GdNb2Al4 [I4/mmm] by DFT (LDA) -> density of states N(E) averaged over approximately EF ± 0.2 eV 0.684 states/eV per atom, spin polarisation of the electronic states near the Fermi level -12.27 %, highest spin magnetic moment among all atomic sites 6.994 μ_B
TaRh2 [Cmcm] by DFT (r2SCAN) -> density of states N(E) averaged over approximately EF ± 0.2 eV 0.637 states/eV per atom
SnGe3Pb6 [I-4m2] by hybrid DFT (HSE06) -> density of states N(E) averaged over approximately EF ± 0.2 eV 0.171 states/eV per atom
δ′-dititanium nitride [I41/amd], +2.4% uniaxial strain parallel to [001] by DFT (LDA) -> density of states N(E) averaged over approximately EF ± 0.2 eV 0.416 states/eV per atom
V3Ir2 [P4/mmm] by DFT-PBEsol -> density of states N(E) averaged over approximately EF ± 0.2 eV 0.978 states/eV per atom
rock salt mercuric oxide [Fm-3m], under 8 GPa pressure by AM05 -> density of states N(E) averaged over approximately EF ± 0.2 eV 0.367 states/eV per atom, mean magnitude of the group velocity on the Fermi surface 3.441 10⁵ m/s
Zr2TiWN4 [C2/m] by OFR2 -> density of states N(E) averaged over approximately EF ± 0.2 eV 0.293 states/eV per atom
WBO4 [I-4] by WC -> density of states N(E) averaged over approximately EF ± 0.2 eV 0.708 states/eV per atom
BaIrSn [P4/nmm], at the lattice parameters of BaIrGe by BLYP -> density of states N(E) averaged over approximately EF ± 0.2 eV 0.771 states/eV per atom
B2 ScZn [Pm-3m] by DFT-PBEsol -> density of states N(E) averaged over approximately EF ± 0.2 eV 0.961 states/eV per atom, mean magnitude of the group velocity on the Fermi surface 3.355 10⁵ m/s
In3Se2S2 [C2/m] by BEEF-vdW -> density of states N(E) averaged over approximately EF ± 0.2 eV 0.170 states/eV per atom
Cr2B3 [Cmcm] by r²SCAN+rVV10 -> density of states N(E) averaged over approximately EF ± 0.2 eV 0.571 states/eV per atom
Hf2SnS5Te [P3m1], +4.5% biaxial strain in the (0001) plane by rev-vdW-DF2 -> density of states N(E) averaged over approximately EF ± 0.2 eV 0.095 states/eV per atom, energy relative to the unstrained structure 35.29 meV per atom, average in-plane stress (tensile positive) 5.242 GPa
IrCoSi [P4/nmm] by DFT-PBEsol -> density of states N(E) averaged over approximately EF ± 0.2 eV 1.170 states/eV per atom, GH 88.01 GPa, E_Hill 238.6 GPa, C11 374.4 GPa, C12 218.0 GPa, C13 201.7 GPa
Ti6IrBi [Pm-3], at 3 GPa by hybrid DFT (HSE06) -> density of states N(E) averaged over approximately EF ± 0.2 eV 0.470 states/eV per atom
Ag3Pd5 [C2/m], C2/m ordered phase, 46% dissimilar pairs by rev-vdW-DF2 -> density of states N(E) averaged over approximately EF ± 0.2 eV 0.874 states/eV per atom
AgCu2I4 [P-42m], (110) biaxial strain, ε = -1% by optB86b-vdW -> density of states N(E) averaged over approximately EF ± 0.2 eV 0.764 states/eV per atom
VAu3 [Pm-3m] by vdW-DF-C09 -> density of states N(E) averaged over approximately EF ± 0.2 eV 0.858 states/eV per atom, mean magnitude of the group velocity on the Fermi surface 3.079 10⁵ m/s, spin polarisation of the electronic states near the Fermi level 45.27 %, C11 174.0 GPa, C12 151.8 GPa, C44 58.19 GPa
ReB3 [R-3m], -1.5% biaxial strain in the (0001) plane by DFT (r2SCAN) -> density of states N(E) averaged over approximately EF ± 0.2 eV 0.289 states/eV per atom, energy relative to the unstrained structure 7.158 meV per atom, average in-plane stress (tensile positive) -8.473 GPa
MnAgF6 [R-3], on the lattice of ReAgF6 by DFT (LDA) -> density of states N(E) averaged over approximately EF ± 0.2 eV 0.755 states/eV per atom, spin polarisation of the electronic states near the Fermi level 93.32 %, highest spin magnetic moment among all atomic sites 2.371 μ_B
HfMgTi2As2 [I4mm] by DFT-PBEsol (remark: doubtful: the average over energy may be far from the value at the Fermi level itself, and can even change the other way) -> density of states N(E) averaged over approximately EF ± 0.2 eV 0.969 states/eV per atom
CaIrPd [Imma] by BLYP -> density of states N(E) averaged over approximately EF ± 0.2 eV 0.624 states/eV per atom
Au4Ag2Cd3 [C2/m], (010) biaxial strain, ε = -1.6% by DFT (r2SCAN) -> density of states N(E) averaged over approximately EF ± 0.2 eV 0.289 states/eV per atom, energy relative to the unstrained structure 4.234 meV per atom, average in-plane stress (tensile positive) -2.265 GPa
BaAu2 [P6/mmm] by DFT (LDA) -> density of states N(E) averaged over approximately EF ± 0.2 eV 0.313 states/eV per atom, mean magnitude of the group velocity on the Fermi surface 6.987 10⁵ m/s
CrIr2 [Cmcm] by DFT (LDA) -> density of states N(E) averaged over approximately EF ± 0.2 eV 0.719 states/eV per atom
RhPdAs [P-62m], +2% uniaxial strain parallel to [0001] by r²SCAN-L -> density of states N(E) averaged over approximately EF ± 0.2 eV 0.286 states/eV per atom
Ti3Ag3Pd2 [R-3m] by DFT (r2SCAN) -> density of states N(E) averaged over approximately EF ± 0.2 eV 0.969 states/eV per atom, spin polarisation of the electronic states near the Fermi level 21.35 %, highest spin magnetic moment among all atomic sites 0.693 μ_B
CrZnO2 [R-3m], on the lattice of MoZnO2 by DFT-PBEsol -> density of states N(E) averaged over approximately EF ± 0.2 eV 0.575 states/eV per atom, mean magnitude of the group velocity on the Fermi surface 2.316 10⁵ m/s, spin polarisation of the electronic states near the Fermi level 81.49 %, highest spin magnetic moment among all atomic sites 2.290 μ_B
GaSnBi2 [Fm-3m] by LAK -> density of states N(E) averaged over approximately EF ± 0.2 eV 0.695 states/eV per atom
YPd2Sn2 [I4/mmm] by DFT (r2SCAN) -> density of states N(E) averaged over approximately EF ± 0.2 eV 0.490 states/eV per atom
TaMoRu3Co3 [P-4m2], +0.75% shear deformation between [100] and [001] by WC -> density of states N(E) averaged over approximately EF ± 0.2 eV 0.930 states/eV per atom
IrSn2 [Fm-3m], (110) biaxial strain, ε = +0.75% by HSE12s -> density of states N(E) averaged over approximately EF ± 0.2 eV 0.354 states/eV per atom, mean magnitude of the group velocity on the Fermi surface 8.721 10⁵ m/s